{"formula": "P42/nmc ZrO2(100) on Cmc21 Ca3Ti2O7(100)", "xc": "r²SCAN+rVV10 with HSE06 band edges", "valence offset (film less substrate) [eV]": 0.30, "conduction offset (film less substrate) [eV]": 1.96}
{"formula": "SiO2(101) [P4_32_12]/monoclinic ZrMo2O8(001)", "xc": "r²SCAN+rVV10 with HSE06 band edges", "valence offset (film less substrate) [eV]": -0.06, "conduction offset (film less substrate) [eV]": 3.20}
{"formula": "F-43m CuBr(100) on I-42d ZnSnP2(100), fit 2", "xc": "r²SCAN+rVV10 with HSE06 band edges", "remark": "not checked against measurements", "valence offset (film less substrate) [eV]": 0.09, "conduction offset (film less substrate) [eV]": 0.56}
{"formula": "tetragonal MnF2(100)/rhombohedral RbLuSe2(10-11)", "xc": "r²SCAN+rVV10 with HSE06 band edges", "valence offset (film less substrate) [eV]": -1.70, "conduction offset (film less substrate) [eV]": 0.46}
{"formula": "R-3m MgB9N(10-11) on I4/mmm BaO2(110)", "xc": "r²SCAN+rVV10 with HSE06 band edges", "valence offset (film less substrate) [eV]": 1.81, "conduction offset (film less substrate) [eV]": 0.31}
{"formula": "HfO2(001) [Pbca]/orthorhombic ScAlN2(010) [wurtzite (10-10)]", "xc": "r²SCAN+rVV10 with HSE06 band edges", "valence offset (film less substrate) [eV]": -2.63, "conduction offset (film less substrate) [eV]": -0.83}
{"formula": "Pm-3m K3OI(110) on Pbcn CaNb2O6(010)", "xc": "r²SCAN+rVV10 with HSE06 band edges", "valence offset (film less substrate) [eV]": 4.33, "conduction offset (film less substrate) [eV]": 1.40}
{"formula": "F-43m ZnS(100) on I-42d ZnSiAs2(100), fit 3", "xc": "r²SCAN+rVV10 with dielectric-dependent hybrid r²SCAN band edges", "remark": "not checked against measurements", "valence offset (film less substrate) [eV]": -1.34, "conduction offset (film less substrate) [eV]": 0.85}
{"formula": "rhombohedral InF3(10-14)/monoclinic La2SiO5(10-1)", "xc": "r²SCAN+rVV10 with HSE06 band edges", "valence offset (film less substrate) [eV]": -2.78, "conduction offset (film less substrate) [eV]": -2.58}
{"formula": "I-42d ZnSnP2(110) on F-43m BeTe(110)", "xc": "r²SCAN+rVV10 with HSE06 band edges", "remark": "not checked against measurements", "valence offset (film less substrate) [eV]": -0.08, "conduction offset (film less substrate) [eV]": -0.75}
{"formula": "cubic SrF2(110)/cubic InP(110)", "xc": "r²SCAN+rVV10 with HSE06 band edges", "valence offset (film less substrate) [eV]": -5.02, "conduction offset (film less substrate) [eV]": 2.67, "experiment": "the interface of SrF2 with InP: valence band offset = 6.4 eV (in size, (001) face, photoemission), conduction band offset = 3.46 eV (in size, (001) face, photoemission)"}
{"formula": "I4/mmm SnF4(001) on I4/mmm BaO2(001)", "xc": "r²SCAN+rVV10 with HSE06 band edges", "valence offset (film less substrate) [eV]": -4.05, "conduction offset (film less substrate) [eV]": -2.37}
{"formula": "P43212 ZnP2(001) on P42/nmc HfO2(001)", "xc": "r²SCAN+rVV10 with HSE06 band edges", "valence offset (film less substrate) [eV]": 3.23, "conduction offset (film less substrate) [eV]": -0.95}
{"formula": "orthorhombic Ca2Sn(101)/tetragonal CaWO4(101)", "xc": "r²SCAN+rVV10 with HSE06 band edges", "valence offset (film less substrate) [eV]": 4.92, "conduction offset (film less substrate) [eV]": -0.28}
{"formula": "I-42d ZnSnP2(100) on P-4m2 InGaP2(001) [zincblende (100)], fit 2", "xc": "r²SCAN+rVV10 with dielectric-dependent hybrid r²SCAN band edges", "remark": "not checked against measurements", "valence offset (film less substrate) [eV]": 0.10, "conduction offset (film less substrate) [eV]": -0.02}
{"formula": "hexagonal MoS2(0001)/tetragonal SnO(001)", "xc": "r²SCAN+rVV10 with HSE06 band edges", "valence offset (film less substrate) [eV]": -1.01, "conduction offset (film less substrate) [eV]": 0.19}
{"formula": "rhombohedral MnTiO3(0001)/cubic CsH(111)", "xc": "r²SCAN+rVV10 with HSE06 band edges", "valence offset (film less substrate) [eV]": -1.66, "conduction offset (film less substrate) [eV]": -1.52}
{"formula": "hexagonal Al5C3N(0001)/hexagonal MoS2(0001)", "xc": "r²SCAN+rVV10 with HSE06 band edges", "valence offset (film less substrate) [eV]": 0.54, "conduction offset (film less substrate) [eV]": 1.39}
{"formula": "tetragonal AgLaOS(103)/trigonal AgScSe2(10-14)", "xc": "r²SCAN+rVV10 with HSE06 band edges", "valence offset (film less substrate) [eV]": -0.83, "conduction offset (film less substrate) [eV]": 0.21}
{"formula": "trigonal Mg3Sb2(10-11)/orthorhombic Zn2SnO4(001) [spinel (100)]", "xc": "r²SCAN+rVV10 with HSE06 band edges", "valence offset (film less substrate) [eV]": 3.01, "conduction offset (film less substrate) [eV]": 0.72}
{"formula": "trigonal MgAl2C2(0001)/rhombohedral LiCoO2(0001)", "xc": "r²SCAN+rVV10 with HSE06 band edges", "valence offset (film less substrate) [eV]": 1.73, "conduction offset (film less substrate) [eV]": 0.01}
{"formula": "P21 HfZrO4(001) [ferroelectric hafnia (100)] on I41/a ZrGeO4(001)", "xc": "r²SCAN+rVV10 with HSE06 band edges", "valence offset (film less substrate) [eV]": 0.35, "conduction offset (film less substrate) [eV]": 0.25}
{"formula": "tetragonal AlGaAs2(100) [zincblende (110)]/cubic InP(110)", "xc": "r²SCAN+rVV10", "remark": "not checked against measurements", "valence offset (film less substrate) [eV]": 0.10, "conduction offset (film less substrate) [eV]": 0.42}
{"formula": "trigonal CuScS2(11-20)/TiO2(110) [P4_2/mnm]", "xc": "r²SCAN+rVV10 with HSE06 band edges", "valence offset (film less substrate) [eV]": 2.59, "conduction offset (film less substrate) [eV]": 1.07}
{"formula": "trigonal La2O2S(0001)/orthorhombic GeF2(101)", "xc": "r²SCAN+rVV10 with HSE06 band edges", "valence offset (film less substrate) [eV]": 0.99, "conduction offset (film less substrate) [eV]": -0.07}
{"formula": "P63mc CdS(10-10) on P4/nmm LaOF(101)", "xc": "r²SCAN+rVV10 with HSE06 band edges", "valence offset (film less substrate) [eV]": 1.26, "conduction offset (film less substrate) [eV]": -2.94}
{"formula": "monoclinic Ta2O5(100)/rhombohedral RbYS2(10-14)", "xc": "r²SCAN+rVV10 with HSE06 band edges", "valence offset (film less substrate) [eV]": -2.60, "conduction offset (film less substrate) [eV]": -1.14}
{"formula": "rhombohedral TlBiS2(0001)/hexagonal MnTe(0001)", "xc": "r²SCAN+rVV10 with HSE06 band edges", "valence offset (film less substrate) [eV]": 0.26}
{"formula": "cubic ZnS(110)/monoclinic Bi2Se3O10(100)", "xc": "r²SCAN+rVV10 with HSE06 band edges", "valence offset (film less substrate) [eV]": 2.02}
{"formula": "cubic ZnGa2O4(110)/SiC(110) [F-43m]", "xc": "r²SCAN+rVV10 with HSE06 band edges", "valence offset (film less substrate) [eV]": -1.67, "conduction offset (film less substrate) [eV]": 0.53}
{"formula": "tetragonal CuAlS2(101)/tetragonal Zr3GeO8(103)", "xc": "r²SCAN+rVV10 with HSE06 band edges", "valence offset (film less substrate) [eV]": 2.41, "conduction offset (film less substrate) [eV]": -0.17}
{"formula": "InSe(0001) [P6_3/mmc]/trigonal MgBe2N2(0001)", "xc": "r²SCAN+rVV10 with HSE06 band edges", "valence offset (film less substrate) [eV]": -0.34, "conduction offset (film less substrate) [eV]": -4.64}